{"compound": "Hf4ZrN6", "space_group": "Cmcm, #63", "method": "r²SCAN", "5d-projected local density of states at the Fermi level per eV per hafnium atom": 0.41, "4d-projected local density of states at the Fermi level per eV per zirconium atom": 0.32, "2p-projected local density of states at the Fermi level per eV per nitrogen atom": 0.082}
{"compound": "FePt3", "space_group": "C2/m, #12", "method": "r²SCAN", "3d-projected local density of states at the Fermi level per eV per iron atom": 0.67, "5d-projected local density of states at the Fermi level per eV per platinum atom": 0.74}